Computed values

Compound  Space group  System  Theory  Result
β-Si$_{3}$N$_{4}$  -  O-for-N substitution ($\mathrm{O_{N}}$) (site 2 of 2), 4.17% O  GGA-PBEsol  lattice parameter a 7.660 Å; unit cell dimension c 2.927 Å; average of the 3 shortest interatomic distances from the doping site 1.812 Å; change in average atomic volume 0.608 %
fluorite-type CoSi$_{2}$(111) surface  Fm-3m, no. 225  12.4 Å film  optB86b-vdW  electronic density of states near the Fermi level (within about 0.2 eV) 0.533 states/eV per atom